When the aqueous conversion of [Fe(C3H2O4)(H2O)4] (octahedral, quintet, ligand bound by 2 carboxyl O) to [Fe(C3H2O4)(H2O)5] (octahedral, quintet, ligand bound by 1 carboxyl O) (balanced by liquid water; ligand, in any protonation state: malonate) is calculated with PBE0-D3(BJ)/SMD//B3LYP-D4 with no outer waters (remark: not checked against measurements), the standard Gibbs energy change at 25 °C is 21.8 kJ mol⁻¹.
We ran r2SCAN-D4/SMD//B3LYP-D4 with no outer waters on the aqueous conversion of [HfF(OH)2(H2O)4]⁺ (pentagonal bipyramidal, singlet) to [HfF(OH)2(H2O)3]⁺ (octahedral, singlet) (balanced by liquid water) (remark: not checked against measurements) and found that its standard Gibbs energy change at 25 °C is -9.5 kJ mol⁻¹.
When the aqueous conversion of [In(C6H8N3O2)(H2O)3]²⁺ (octahedral, singlet, ligand bound by 1 amine N, 1 carboxyl O and 1 ring N, protonated at ring N) to [In(C6H8N3O2)(H2O)4]²⁺ (pentagonal bipyramidal, singlet, ligand bound by 1 amine N, 1 carboxyl O and 1 ring N, protonated at ring N) (balanced by liquid water; ligand, in any protonation state: L-histidinate) is calculated with ωB97M-V/SMD//B3LYP-D4 with no outer waters (remark: not checked against measurements), the standard Gibbs energy change at 25 °C is 12.2 kJ mol⁻¹.
We ran ωB97M-V/SMD//B3LYP-D4 with no outer waters on the aqueous conversion of [Ce(C6H4O2)(OH)(H2O)4] (distorted pentagonal bipyramidal, doublet, ligand bound by 2 phenolic O) to [Ce(C6H4O2)(OH)(H2O)3] (trigonal prismatic, doublet, ligand bound by 2 phenolic O) (balanced by liquid water; ligand, in any protonation state: catecholate) (remark: not checked against measurements) and found that its standard Gibbs energy change at 25 °C is -3.7 kJ mol⁻¹.
We ran PBE0-D3(BJ)/SMD//B3LYP-D4 with no outer waters on the aqueous conversion of [FeCl2(OH)(H2O)2] (distorted trigonal bipyramidal, sextet) to [FeCl2(OH)(H2O)3] (octahedral, sextet) (balanced by liquid water) (remark: not checked against measurements) and found that its standard Gibbs energy change at 25 °C is 9.5 kJ mol⁻¹.
We ran LC-ωPBE-D3(BJ)/SMD//B3LYP-D4 with no outer waters on the aqueous conversion of [Pb(C6H5N3)(H2O)4]²⁺ (roughly square pyramidal, singlet, ligand bound by 1 ring N, protonated at ring N) to [Pb(C6H5N3)(H2O)3]²⁺ (seesaw, singlet, ligand bound by 1 ring N, protonated at ring N) (balanced by liquid water; ligand, in any protonation state: benzotriazole) (remark: not checked against measurements) and found that its standard Gibbs energy change at 25 °C is -2.1 kJ mol⁻¹.
We ran LC-ωPBE-D3(BJ)/SMD//B3LYP-D4 with no outer waters on the aqueous conversion of [WO2(C2H3O2)(OH)3]²⁻ (distorted octahedral, singlet, ligand bound by 1 carboxyl O) to [WO3(C2H3O2)(OH)]²⁻ (trigonal bipyramidal, singlet, ligand bound by 1 carboxyl O) (balanced by liquid water; ligand, in any protonation state: acetate) (remark: not checked against measurements) and found that its standard Gibbs energy change at 25 °C is -17.7 kJ mol⁻¹.
We ran ωB97M-V/SMD//B3LYP-D4 with no outer waters on the aqueous conversion of [Fe(CN)2(H2O)4]⁺ (octahedral, sextet, ligand bound by 2 C) to [Fe(CN)(HCN)(OH)(H2O)3]⁺ (octahedral, sextet, ligand bound by 1 C and 1 N, protonated at C) (balanced by liquid water; ligand, in any protonation state: cyanide) (remark: not checked against measurements) and found that its standard Gibbs energy change at 25 °C is -5.4 kJ mol⁻¹.
We ran LC-ωPBE-D3(BJ)/SMD//B3LYP-D4 with no outer waters on the aqueous conversion of [Co(C6H5O2)(H2O)4]⁺ (octahedral, quartet, ligand bound by 1 phenolic O and 1 phenolic OH, protonated at coordinated phenolic O) to [Co(C6H5O2)(H2O)5]⁺ (octahedral, quartet, ligand bound by 1 phenolic O, protonated at phenolic O) (balanced by liquid water; ligand, in any protonation state: catecholate) (remark: not checked against measurements) and found that its standard Gibbs energy change at 25 °C is 8.1 kJ mol⁻¹.
When the aqueous conversion of [Fe(C2H7O7P2)(H2O)4]²⁺ (octahedral, sextet, ligand bound by 2 phosphoryl O, protonated at alcohol O and phosphoryl O ×3) to [Fe(C2H7O7P2)(H2O)5]²⁺ (octahedral, sextet, ligand bound by 1 phosphoryl O, protonated at alcohol O and phosphoryl O ×3) (balanced by liquid water; ligand, in any protonation state: 1-hydroxyethane-1,1-diphosphonate) is calculated with PBE0-D3(BJ)/SMD//B3LYP-D4 with no outer waters (remark: not checked against measurements), the standard Gibbs energy change at 25 °C is 4.8 kJ mol⁻¹.
We ran ωB97M-V/SMD//B3LYP-D4 with no outer waters on the aqueous conversion of [NbOF2(OH)3]²⁻ (octahedral, singlet) to [NbO2F2(OH)]²⁻ (trigonal bipyramidal, singlet) (balanced by liquid water) (remark: not checked against measurements) and found that its standard Gibbs energy change at 25 °C is 10.8 kJ mol⁻¹.
We ran ωB97M-V/SMD//B3LYP-D4 with no outer waters on the aqueous conversion of [B(HO2)2(OH)2]⁻ (tetrahedral, singlet, ligand bound by 2 O, protonated at O ×2) to [B(HO2)(O2)(OH)]⁻ (tetrahedral, singlet, ligand bound by 3 O, protonated at O) (balanced by liquid water; ligand, in any protonation state: peroxide) (remark: not checked against measurements) and found that its standard Gibbs energy change at 25 °C is 21.9 kJ mol⁻¹.
When the aqueous conversion of [MoF3(OH)(H2O)2] (distorted octahedral, triplet) to [MoF3(OH)(H2O)2] (octahedral, singlet) is calculated with LC-ωPBE-D3(BJ)/SMD//B3LYP-D4 with no outer waters (remark: not checked against measurements), the standard Gibbs energy change at 25 °C is 91.4 kJ mol⁻¹.
When the aqueous conversion of [MoO2(C2HO4)2(H2O)2] (distorted octahedral, singlet, ligand bound by 2 carboxyl O, protonated at carboxyl O ×2) to [MoO2(C2HO4)2] (octahedral, singlet, ligand bound by 4 carboxyl O, protonated at carboxyl O ×2) (balanced by liquid water; ligand, in any protonation state: oxalate) is calculated with PBE0-D3(BJ)/SMD//B3LYP-D4 with no outer waters (remark: not checked against measurements), the standard Gibbs energy change at 25 °C is -29.0 kJ mol⁻¹.
When the aqueous conversion of [Cu(C6H4N3)(H2O)] (linear, singlet, ligand bound by 1 ring N) to [Cu(C6H5N3)(OH)] (linear, singlet, ligand bound by 1 ring N, protonated at ring N) (balanced by liquid water; ligand, in any protonation state: benzotriazole) is calculated with PBE0-D3(BJ)/SMD//B3LYP-D4 with no outer waters (remark: not checked against measurements), the standard Gibbs energy change at 25 °C is 9.2 kJ mol⁻¹.
We ran ωB97M-V/SMD//B3LYP-D4 with 12 explicit outer waters and a learned potential's vibrations on the aqueous conversion of [ZrCl(OH)(H2O)6]²⁺ (dodecahedral, singlet) to [ZrCl(OH)(H2O)5]²⁺ (pentagonal bipyramidal, singlet) (balanced by liquid water) (remark: not checked against measurements; unsure by about 10 kJ/mol) and found that its standard Gibbs energy change at 25 °C is 33.0 kJ mol⁻¹.
We ran PBE0-D3(BJ)/SMD//B3LYP-D4 with no outer waters on the aqueous conversion of [Ti(C6H4O2)2(H2O)2] (distorted octahedral, singlet, ligand bound by 4 phenolic O) to [Ti(C6H4O2)(C6H5O2)(OH)(H2O)2] (octahedral, singlet, ligand bound by 3 phenolic O, protonated at phenolic O) (balanced by liquid water; ligand, in any protonation state: catecholate) (remark: not checked against measurements) and found that its standard Gibbs energy change at 25 °C is 11.5 kJ mol⁻¹.
We ran ωB97M-V/SMD//B3LYP-D4 with no outer waters on the aqueous conversion of [CeF4(H2O)4] (dodecahedral, singlet) to [CeF4(H2O)3] (pentagonal bipyramidal, singlet) (balanced by liquid water) (remark: not checked against measurements) and found that its standard Gibbs energy change at 25 °C is -3.6 kJ mol⁻¹.
When the aqueous conversion of [WF5(H2O)] (octahedral, doublet) to [WF5(H2O)2] (pentagonal bipyramidal, doublet) (balanced by liquid water) is calculated with LC-ωPBE-D3(BJ)/SMD//B3LYP-D4 with no outer waters (remark: not checked against measurements), the standard Gibbs energy change at 25 °C is 32.9 kJ mol⁻¹.
We ran PBE0-D3(BJ)/SMD//B3LYP-D4 with no outer waters on the aqueous conversion of [Cu(C2O4)(H2O)4] (octahedral, doublet, ligand bound by 2 carboxyl O) to [Cu(C2O4)(H2O)2] (square planar, doublet, ligand bound by 2 carboxyl O) (balanced by liquid water; ligand, in any protonation state: oxalate) (remark: not checked against measurements) and found that its standard Gibbs energy change at 25 °C is -1.2 kJ mol⁻¹.
When the aqueous conversion of [CoCl(H2O)5]⁺ (octahedral, quartet) to [CoCl(H2O)4]⁺ (trigonal bipyramidal, quartet) (balanced by liquid water) is calculated with PBE0-D3(BJ)/SMD//B3LYP-D4 with no outer waters (remark: not checked against measurements), the standard Gibbs energy change at 25 °C is 8.6 kJ mol⁻¹.
When the aqueous conversion of [Zn(C2H4NO2)2(H2O)2] (octahedral, singlet, ligand bound by 2 amine N and 2 carboxyl O) to [Zn(C2H4NO2)2(H2O)] (trigonal bipyramidal, singlet, ligand bound by 2 amine N and 2 carboxyl O) (balanced by liquid water; ligand, in any protonation state: glycinate) is calculated with ωB97M-V/SMD//B3LYP-D4 with 12 explicit outer waters and a learned potential's vibrations (remark: not checked against measurements; unsure by about 10 kJ/mol), the standard Gibbs energy change at 25 °C is 7.0 kJ mol⁻¹.
When the aqueous conversion of [Hf(C4H3O6)(OH)2(H2O)]⁻ (distorted octahedral, singlet, ligand bound by 1 alcohol O and 2 carboxyl O, protonated at alcohol O) to [Hf(C4H3O6)(OH)2(H2O)2]⁻ (pentagonal bipyramidal, singlet, ligand bound by 1 alcohol O and 2 carboxyl O, protonated at alcohol O) (balanced by liquid water; ligand, in any protonation state: L-tartrate) is calculated with LC-ωPBE-D3(BJ)/SMD//B3LYP-D4 with no outer waters (remark: not checked against measurements), the standard Gibbs energy change at 25 °C is 16.4 kJ mol⁻¹.
When the aqueous conversion of [In(HO2)3(H2O)3] (octahedral, singlet, ligand bound by 3 O, protonated at O ×3) to [In(HO2)3(H2O)2] (trigonal bipyramidal, singlet, ligand bound by 3 O, protonated at O ×3) (balanced by liquid water; ligand, in any protonation state: peroxide) is calculated with r2SCAN-D4/SMD//B3LYP-D4 with no outer waters (remark: not checked against measurements), the standard Gibbs energy change at 25 °C is 10.3 kJ mol⁻¹.